Computed values

At the r²SCAN+rVV10 level, a (100)-oriented surface of Co1 Ni1 Sb6 (No. 12) (treated as non-magnetic) shows a work function of 4.71 eV.
According to r2SCAN, a (101̄0)-oriented surface of Fe1 Sc6 Te2 (No. 189) has a work function of 3.23 eV.
At the r2SCAN level, a (031)-oriented surface of Mo1 Ti1 Zr1 (No. 74) shows a work function of 3.47 eV.
According to r2SCAN, a (113)-oriented surface of Pd5 Se1 Tl1 (No. 123) has a work function of 4.71 eV.
At the r2SCAN level, a (101̄4)-oriented surface of Sn1 Y1 Zn1 (No. 194) shows a work function of 4.16 eV.
At the r2SCAN level, a (0001)-oriented surface of 1T-manganese diselenide shows a work function of 5.38 eV.
According to r2SCAN, the (121) surface of Ni4Si (I4/m) (no spin) has a work function of 5.12 eV.
According to r2SCAN, a (331)-oriented surface of L21 Au₂ZrIn has a work function of 4.55 eV.